{"formula": "tetragonal HfGe₂ (hafnium digermanide)", "sg": "I4/mmm", "xc": "M06-SX", "DOS within ~0.2 eV of EF [states/eV per atom]": 0.468, "mean carrier speed at the Fermi energy [10⁵ m/s]": 8.243}
{"formula": "orthorhombic MgVO₃", "sg": "Cmcm", "case": "biaxially strained by -3% in the (010) plane", "xc": "WC", "maximum site-projected spin moment [μB]": 0.963, "energy relative to the unstrained structure [meV atom⁻¹]": 16.04, "mean in-plane stress (negative in compression) [GPa]": -6.142}